DFT results

## YRe4Si2 [P42/mnm], Ge substituting for Si, 1 in 8
HSE06 results
near-Fermi-level density of states (DOS, window half-width ≈ 0.4 eV): 0.341 states/eV per atom

## cubic Au [Im-3m]
PBEsol results
near-Fermi-level density of states (DOS, window half-width ≈ 0.4 eV): 0.279 states/eV per atom

## trigonal Al5InP3As3 [P3m1]
HSE06 results
near-Fermi-level density of states (DOS, window half-width ≈ 0.4 eV): 0.165 states/eV per atom

## Cr23C6 [Fm-3m]
HSE12s results
near-Fermi-level density of states (DOS, window half-width ≈ 0.4 eV): 0.490 states/eV per atom

## monoclinic Ge5Si3C6 [Cm], Al at the Ge position (site 5 of 5), 1 out of 20
PBEsol results
remark: doubtful: it relaxed to a cell whose proportions differ from the given one's by over 8%
near-Fermi-level density of states (DOS, window half-width ≈ 0.4 eV): 0.072 states/eV per atom

## tetragonal Al2HfSc9 [P4/mmm], neutral Al interstitial, 24 atoms per supercell
PBEsol results
near-Fermi-level density of states (DOS, window half-width ≈ 0.4 eV): 1.208 states/eV per atom

## orthorhombic Si4CGe3 [Pmm2], Bi at the Si position (site 8 of 8), with 12.5% bismuth
r2SCAN+SOC results
near-Fermi-level density of states (DOS, window half-width ≈ 0.4 eV): 0.208 states/eV per atom

## hexagonal Pd6SrSi4 [P-6m2]
HSEsol results
near-Fermi-level density of states (DOS, window half-width ≈ 0.4 eV): 0.302 states/eV per atom

## orthorhombic AuRh2Ba5 [Fmmm]
LDA results
near-Fermi-level density of states (DOS, window half-width ≈ 0.4 eV): 0.643 states/eV per atom

## rhombohedral Y3MgBa3Se8 [R-3m], neutral antisite Mg on the Se sublattice (6-fold site), 30 atoms per supercell
PBEsol results
near-Fermi-level density of states (DOS, window half-width ≈ 0.4 eV): 0.319 states/eV per atom

## cubic VHf3C4 [Pm-3m], W at the Hf position, 1 out of 12
r2SCAN+SOC results
near-Fermi-level density of states (DOS, window half-width ≈ 0.4 eV): 0.330 states/eV per atom

## rhombohedral Ni3TiSi8 [R-3m], Ge at the Si position (site 1 of 4), with 12.5% germanium
PBEsol results
near-Fermi-level density of states (DOS, window half-width ≈ 0.4 eV): 0.407 states/eV per atom

## NbRuCo4 [F-43m]
MGGAC results
near-Fermi-level density of states (DOS, window half-width ≈ 0.4 eV): 0.932 states/eV per atom
spin polarisation in the vicinity of the Fermi level: -48.46 %
maximum site-projected spin moment: 1.857 Bohr magnetons

## rhombohedral Hf2CSn [R-3m]
r2SCAN results
near-Fermi-level density of states (DOS, window half-width ≈ 0.4 eV): 0.428 states/eV per atom

## Cu2NiZnTe4 [I-42m], Li substituting for Cu, 1 in 8
PBEsol results
near-Fermi-level density of states (DOS, window half-width ≈ 0.4 eV): 0.692 states/eV per atom

## tetragonal BiMg2O4 [I41/amd]
LDA results
near-Fermi-level density of states (DOS, window half-width ≈ 0.4 eV): 0.276 states/eV per atom

## trigonal SnGa2Co2 [P-3m1]
r2SCAN results
near-Fermi-level density of states (DOS, window half-width ≈ 0.4 eV): 0.708 states/eV per atom

## Sc2CoGa [P4/mmm], Rh substituting for Co, 1 in 8
r2SCAN results
near-Fermi-level density of states (DOS, window half-width ≈ 0.4 eV): 0.435 states/eV per atom
spin polarisation in the vicinity of the Fermi level: 22.75 %
total spin magnetic moment of the cell: 6.213 Bohr magnetons
maximum site-projected spin moment: 1.500 Bohr magnetons

## cubic Ag4MgCa [F-43m], Cd at the Mg position, 1 out of 4
HSE06 results
near-Fermi-level density of states (DOS, window half-width ≈ 0.4 eV): 0.376 states/eV per atom

## Ti4AuN3 [P63/mmc], Cl substituting for N (site 1 of 2), 16.7% Cl
HSE12s+SOC results
near-Fermi-level density of states (DOS, window half-width ≈ 0.4 eV): 0.415 states/eV per atom

## tetragonal Pd5ZrSc4 [P4/mmm]
HSE12 results
near-Fermi-level density of states (DOS, window half-width ≈ 0.4 eV): 0.521 states/eV per atom

## tetragonal Ga2NbMg [P4/mmm], Al at the Mg position, 1 out of 8
PBEsol results
near-Fermi-level density of states (DOS, window half-width ≈ 0.4 eV): 0.562 states/eV per atom

## La2FePdO6 [R-3], neutral Fe-on-La antisite, 30-atom cell
MS1 results
remark: not the ground state
near-Fermi-level density of states (DOS, window half-width ≈ 0.4 eV): 0.213 states/eV per atom
spin polarisation in the vicinity of the Fermi level: -27.17 %
total spin magnetic moment of the cell: 11.46 Bohr magnetons
maximum site-projected spin moment: 3.990 Bohr magnetons

## cubic RhRuNbSc [F-43m]
HSE12s results
near-Fermi-level density of states (DOS, window half-width ≈ 0.4 eV): 0.688 states/eV per atom